Crystal, Case, Method, Remark, Result
gas-phase reaction ZnCl(acac) → ZnCl + acac, acac: acetylacetonato, a collision-limit estimate on CCSD(T)//PBE0-D3(BJ), not checked against measurements, upper bound on log10(k∞/s⁻¹) at 200 °C -26.8; upper bound on log10(k∞/s⁻¹) at 300 °C -18.7; upper bound on log10(k∞/s⁻¹) at 400 °C -13.0
the gas-phase reaction Te(vinyl)2 → Te(vinyl) + vinyl, -, a collision-limit estimate on ωB97M(2)//PBE0-D3(BJ), not checked against measurements, upper bound on log10(k∞/s⁻¹) at 200 °C -10.2; upper bound on log10(k∞/s⁻¹) at 300 °C -5.2; upper bound on log10(k∞/s⁻¹) at 400 °C -1.6
gas-phase reaction SiCl3I → SiCl3 + I, -, a collision-limit estimate on PBE0-D3(BJ), not checked against measurements, upper bound on log10(k∞/s⁻¹) at 200 °C -15.4; upper bound on log10(k∞/s⁻¹) at 300 °C -9.8; upper bound on log10(k∞/s⁻¹) at 400 °C -5.8
the gas-phase reaction SiCl3(Me-amd) → SiCl3 + Me-amd, "Me-amd: N,N'-dimethylacetamidinato", a collision-limit estimate on CCSD(T)//PBE0-D3(BJ), not checked against measurements; the program warned about an electronic state, upper bound on log10(k∞/s⁻¹) at 200 °C -28.5; upper bound on log10(k∞/s⁻¹) at 300 °C -20.0; upper bound on log10(k∞/s⁻¹) at 400 °C -14.0
gas-phase reaction TiI(OMe)3 → Ti(OMe)3 + I, -, a collision-limit estimate on PBE0-D3(BJ), not checked against measurements, upper bound on log10(k∞/s⁻¹) at 200 °C -11.6; upper bound on log10(k∞/s⁻¹) at 300 °C -6.4; upper bound on log10(k∞/s⁻¹) at 400 °C -2.7
the gas-phase reaction GeHEt3 → GeHEt2 + Et, -, a collision-limit estimate on ωB97M-V//PBE0-D3(BJ), not checked against measurements, upper bound on log10(k∞/s⁻¹) at 200 °C -14.2; upper bound on log10(k∞/s⁻¹) at 300 °C -8.2; upper bound on log10(k∞/s⁻¹) at 400 °C -3.9
gas-phase reaction WOCl4(NHMe2) → WOCl4 + HNMe2, -, a collision-limit estimate on ωB97M(2)//PBE0-D3(BJ), not checked against measurements, upper bound on log10(k∞/s⁻¹) at 200 °C 6.6; upper bound on log10(k∞/s⁻¹) at 300 °C 8.7; upper bound on log10(k∞/s⁻¹) at 400 °C 10.1
gas-phase reaction Li(thd) → Li + thd, "thd: 2,2,6,6-tetramethyl-3,5-heptanedionato", a collision-limit estimate on PBE0-D3(BJ), not checked against measurements, upper bound on log10(k∞/s⁻¹) at 200 °C -34.0; upper bound on log10(k∞/s⁻¹) at 300 °C -24.9; upper bound on log10(k∞/s⁻¹) at 400 °C -18.5
gas-phase reaction SnH2(PMe3) → SnH2 + PMe3, -, a collision-limit estimate on r2SCAN-D4//PBE0-D3(BJ), not checked against measurements, upper bound on log10(k∞/s⁻¹) at 200 °C 2.6; upper bound on log10(k∞/s⁻¹) at 300 °C 5.1; upper bound on log10(k∞/s⁻¹) at 400 °C 6.8
the gas-phase reaction Al(SiMe3)3 → Al(SiMe3)2 + SiMe3, -, a collision-limit estimate on r2SCAN-D4//PBE0-D3(BJ), not checked against measurements, upper bound on log10(k∞/s⁻¹) at 200 °C -8.8; upper bound on log10(k∞/s⁻¹) at 300 °C -3.9; upper bound on log10(k∞/s⁻¹) at 400 °C -0.5
gas-phase reaction SiMe3(SMe) → SiMe3 + SMe, -, a collision-limit estimate on ωB97M-V//PBE0-D3(BJ), not checked against measurements, upper bound on log10(k∞/s⁻¹) at 200 °C -23.5; upper bound on log10(k∞/s⁻¹) at 300 °C -16.2; upper bound on log10(k∞/s⁻¹) at 400 °C -11.0
the gas-phase reaction GeH2Me2 → GeH2Me + Me, -, a collision-limit estimate on CCSD(T)//PBE0-D3(BJ), not checked against measurements, upper bound on log10(k∞/s⁻¹) at 200 °C -17.9; upper bound on log10(k∞/s⁻¹) at 300 °C -11.6; upper bound on log10(k∞/s⁻¹) at 400 °C -7.1
gas-phase reaction Sn(hfac)2 → Sn(hfac) + hfac, hfac: hexafluoroacetylacetonato, a collision-limit estimate on PBE0-D3(BJ), not checked against measurements, upper bound on log10(k∞/s⁻¹) at 200 °C -18.6; upper bound on log10(k∞/s⁻¹) at 300 °C -11.7; upper bound on log10(k∞/s⁻¹) at 400 °C -6.8
gas-phase reaction SbEt → Sb + Et, -, a collision-limit estimate on ωB97M(2)//PBE0-D3(BJ), not checked against measurements, upper bound on log10(k∞/s⁻¹) at 200 °C -4.8; upper bound on log10(k∞/s⁻¹) at 300 °C -1.1; upper bound on log10(k∞/s⁻¹) at 400 °C 1.5
gas-phase reaction Rh(EtCp)(CO)2 → Rh(EtCp)(CO) + CO, -, a collision-limit estimate on r2SCAN-D4//PBE0-D3(BJ), not checked against measurements; the program warned about an electronic state; a ground state's spin is unsure, upper bound on log10(k∞/s⁻¹) at 200 °C -9.3; upper bound on log10(k∞/s⁻¹) at 300 °C -4.5; upper bound on log10(k∞/s⁻¹) at 400 °C -1.1
gas-phase reaction B(NHMe)3 → B(NHMe)2 + NHMe, -, a collision-limit estimate on PBE0-D3(BJ), not checked against measurements, upper bound on log10(k∞/s⁻¹) at 200 °C -32.3; upper bound on log10(k∞/s⁻¹) at 300 °C -23.2; upper bound on log10(k∞/s⁻¹) at 400 °C -16.8
gas-phase reaction Ti(C5Me5)(OiPr)3 → Ti(C5Me5)(OiPr)2 + OiPr, -, a collision-limit estimate on ωB97M(2)//PBE0-D3(BJ), not checked against measurements, upper bound on log10(k∞/s⁻¹) at 200 °C -21.7; upper bound on log10(k∞/s⁻¹) at 300 °C -14.2; upper bound on log10(k∞/s⁻¹) at 400 °C -9.0
gas-phase reaction ZnMe(NMe2) → Zn(NMe2) + Me, -, a collision-limit estimate on r2SCAN-D4//PBE0-D3(BJ), not checked against measurements, upper bound on log10(k∞/s⁻¹) at 200 °C -14.2; upper bound on log10(k∞/s⁻¹) at 300 °C -8.5; upper bound on log10(k∞/s⁻¹) at 400 °C -4.5
gas-phase reaction SnMe3(hmds) → SnMe3 + hmds, hmds: bis(trimethylsilyl)amido, a collision-limit estimate on ωB97M(2)//PBE0-D3(BJ), not checked against measurements, upper bound on log10(k∞/s⁻¹) at 200 °C -18.4; upper bound on log10(k∞/s⁻¹) at 300 °C -11.5; upper bound on log10(k∞/s⁻¹) at 400 °C -6.7
gas-phase reaction [WCl5]2 → 2 WCl5, -, a collision-limit estimate on CCSD(T)//PBE0-D3(BJ), not checked against measurements; a ground state's spin is unsure; spin-orbit coupling is treated only roughly, upper bound on log10(k∞/s⁻¹) at 200 °C 11.1; upper bound on log10(k∞/s⁻¹) at 300 °C 12.5
the gas-phase reaction TeMePh → TeMe + Ph, -, a collision-limit estimate on r2SCAN-D4//PBE0-D3(BJ), not checked against measurements; spin-orbit coupling is treated only roughly, upper bound on log10(k∞/s⁻¹) at 200 °C -8.5; upper bound on log10(k∞/s⁻¹) at 300 °C -3.9; upper bound on log10(k∞/s⁻¹) at 400 °C -0.6
gas-phase reaction ZnBr2 → ZnBr + Br, -, a collision-limit estimate on ωB97M(2)//PBE0-D3(BJ), not checked against measurements, upper bound on log10(k∞/s⁻¹) at 200 °C -24.6; upper bound on log10(k∞/s⁻¹) at 300 °C -17.3; upper bound on log10(k∞/s⁻¹) at 400 °C -12.2
the gas-phase reaction WCl5(NEt2) → WCl5 + NEt2, -, a collision-limit estimate on ωB97M(2)//PBE0-D3(BJ), not checked against measurements; spin-orbit coupling is treated only roughly, upper bound on log10(k∞/s⁻¹) at 200 °C -4.2; upper bound on log10(k∞/s⁻¹) at 300 °C 0.0; upper bound on log10(k∞/s⁻¹) at 400 °C 2.9
gas-phase reaction Ti(C5Me5)F3 → Ti(C5Me5)F2 + F, -, a collision-limit estimate on CCSD(T)//PBE0-D3(BJ), not checked against measurements, upper bound on log10(k∞/s⁻¹) at 200 °C -42.1; upper bound on log10(k∞/s⁻¹) at 300 °C -31.7; upper bound on log10(k∞/s⁻¹) at 400 °C -24.4
gas-phase reaction Fe(hfac)3 → Fe(hfac)2 + hfac, hfac: hexafluoroacetylacetonato, a collision-limit estimate on ωB97M(2)//PBE0-D3(BJ), not checked against measurements; a ground state's spin is unsure, upper bound on log10(k∞/s⁻¹) at 200 °C -3.6; upper bound on log10(k∞/s⁻¹) at 300 °C 0.7; upper bound on log10(k∞/s⁻¹) at 400 °C 3.8
the gas-phase reaction Ta(OH)3 → Ta(OH)2 + OH, -, a collision-limit estimate on r2SCAN-D4//PBE0-D3(BJ), not checked against measurements; a ground state's spin is unsure, upper bound on log10(k∞/s⁻¹) at 200 °C -38.4; upper bound on log10(k∞/s⁻¹) at 300 °C -28.8; upper bound on log10(k∞/s⁻¹) at 400 °C -22.1
gas-phase reaction GeMe2F2 → GeMeF2 + Me, -, a collision-limit estimate on ωB97M-V//PBE0-D3(BJ), not checked against measurements, upper bound on log10(k∞/s⁻¹) at 200 °C -19.0; upper bound on log10(k∞/s⁻¹) at 300 °C -12.4; upper bound on log10(k∞/s⁻¹) at 400 °C -7.8
gas-phase reaction ZnEt2(NMe3) → ZnEt2 + NMe3, -, a collision-limit estimate on CCSD(T)//PBE0-D3(BJ), not checked against measurements, upper bound on log10(k∞/s⁻¹) at 200 °C 12.8
gas-phase reaction TeMeCl → TeMe + Cl, -, a collision-limit estimate on r2SCAN-D4//PBE0-D3(BJ), not checked against measurements; spin-orbit coupling is treated only roughly, upper bound on log10(k∞/s⁻¹) at 200 °C -12.7; upper bound on log10(k∞/s⁻¹) at 300 °C -7.8; upper bound on log10(k∞/s⁻¹) at 400 °C -4.3
the gas-phase reaction Ti(NMe2)3(OMe) → Ti(NMe2)3 + OMe, -, a collision-limit estimate on r2SCAN-D4//PBE0-D3(BJ), not checked against measurements, upper bound on log10(k∞/s⁻¹) at 200 °C -29.6; upper bound on log10(k∞/s⁻¹) at 300 °C -21.3; upper bound on log10(k∞/s⁻¹) at 400 °C -15.4
the gas-phase reaction TiFCl3 → TiFCl2 + Cl, -, a collision-limit estimate on r2SCAN-D4//PBE0-D3(BJ), not checked against measurements, upper bound on log10(k∞/s⁻¹) at 200 °C -27.8; upper bound on log10(k∞/s⁻¹) at 300 °C -19.9; upper bound on log10(k∞/s⁻¹) at 400 °C -14.4
the gas-phase reaction BiMe2(NEtMe) → BiMe2 + NEtMe, -, a collision-limit estimate on CCSD(T)//PBE0-D3(BJ), not checked against measurements, upper bound on log10(k∞/s⁻¹) at 200 °C -0.7; upper bound on log10(k∞/s⁻¹) at 300 °C 2.8; upper bound on log10(k∞/s⁻¹) at 400 °C 5.3